Se1 Zn1 (density: 18, kelvin: 300, masses: electron 0.13 hole 1.97) was studied in the equilibrium of acceptors and holes, where its Fermi level position above the valence band edge at 300 K equals 0.16 eV and its native-defect charge compensation ratio equals 0.0 %.

Be1 Te1 in F-43m (density: 18, kelvin: 300, masses: electron 1.07 hole 1.39) was studied in the equilibrium of acceptors and holes, where its Fermi level position above the valence band edge at 300 K equals 0.12 eV and its native-defect charge compensation ratio equals 0.0 %.